DFT results

Crystal & Space group & System & Method & Remark & Result \\
\hline
indium gallium zinc oxide (InGaZnO₄) & P2/m & O–Si defect pair (Oᵢ–Si_Ga), cation-ordered structure, lowest-energy configuration for each charge state & DD-r²SCAN & not checked against measurements & relaxation volume of the defect with charge +1, electron chemical potential at the VBM 5.4 Å³; V_rel (q = +1, EF = CBM) 9.0 Å³; dΔE_f/dε for (001) in-plane biaxial strain (positive in tension), q = +1, εF = 0 at the VBM 78 meV/%; formation energy change per unit tensile strain under [100] uniaxial stress, q = +1, EF at the valence band maximum -19 meV/% \\
amorphous SiO₂ surface with 4.1 OH groups per square nanometer & - & reaction O-H* + GaMe3 → O-GaMe2* + CH4 (first ligand exchange), 1.45 nm² supercell & transition-state theory on HSE06-D3(BJ)//r²SCAN+rVV10 & r2SCAN+rVV10 missed its lab check on barriers; one patch of a glass that a learned potential made & log_10 r for barrier crossing from the gas phase (r in s⁻¹ per unoccupied site, p = 1 Torr, T = 200 °C) 4.5; log_10 r for barrier crossing from the gas phase (r in s⁻¹ per unoccupied site, p = 1 Torr, T = 300 °C) 3.8; log_10 r for barrier crossing from the gas phase (r in s⁻¹ per unoccupied site, p = 1 Torr, T = 400 °C) 3.3; decadic logarithm of the unimolecular rate constant (s⁻¹) for reaction of the adsorbed complex at 100 °C 9.1; decadic logarithm of the unimolecular rate constant (s⁻¹) for reaction of the adsorbed complex at 200 °C 9.9; decadic logarithm of the unimolecular rate constant (s⁻¹) for reaction of the adsorbed complex at 300 °C 10.4 \\